formula, symmetry, system, theory, remark, result
Mg₂Ac₂O₅, #46, -, r2SCAN+U, -, calculated band-gap energy 3.86 eV
V₂Ta₃AgO₁₃, #5, -, r2SCAN+rVV10, with most of the surface rearranged, Wulff-averaged surface energy 0.83 J m⁻²; relative area of the most exposed facet family in the Wulff construction 37 %
Ti₃C₂Bi₂, #166, -, r2SCAN+rVV10, -, mass density 8.19 g/cm³; energy relative to competing phases -13 meV per atom; crystal binding energy relative to isolated atoms 5.73 eV per atom; DOS(E_F) 0.34 per eV per atom
MoBeN₂, #186, H interstitial, r2SCAN meta-GGA, may include the filling of a band, E_bind (single H interstitial) -2.31 eV
MgGaGeN3, P3m1, -, r2SCAN meta-GGA, -, shear modulus μ 95 GPa; Young's modulus E 239 GPa
Zr₈Ge₈Sb₃AsTe₄, #6, -, r2SCAN meta-GGA, -, cell volume per atom 21.2 Å3/atom
rooseveltite (BiAsO₄), -, -, HSE06 hybrid DFT, -, calculated band-gap energy 4.82 eV
W₄Cu₂O₁₁Te₂, #71, -, r2SCAN meta-GGA, -, cell volume per atom 16.1 Å3/atom
Ga₂Zn₃TiHfGe, #47, -, r2SCAN meta-GGA, -, compression modulus 116 GPa
TaSm₂C₂N(112̄3) slab, #164, -, r2SCAN meta-GGA, -, work function 2.18 eV
Y4Ga2N, I4/mmm, "neutral N vacancy, N-rich", r2SCAN meta-GGA, -, formation energy E_f 3.96 eV
CaGa4O7, C2/c, -, r2SCAN meta-GGA, -, mass density 4.41 g/cm³; energy relative to competing phases -2 meV per atom; crystal binding energy relative to isolated atoms 5.08 eV per atom
MgTa5N6, P63/mmc, (0001) surface, r2SCAN meta-GGA, -, work function 3.26 eV
Ga₃Dy₅O₁₂, #230, -, r2SCAN meta-GGA, -, mass density 7.82 g/cm³; energy relative to competing phases 34 meV per atom
Pt4InGe3, Cmc21, (100) surface, r2SCAN meta-GGA, -, surface energy σ 1.21 J m⁻²
monoclinic LaTaO4, P21/c, -, G0W0 with spin-orbit coupling, -, calculated band-gap energy 5.45 eV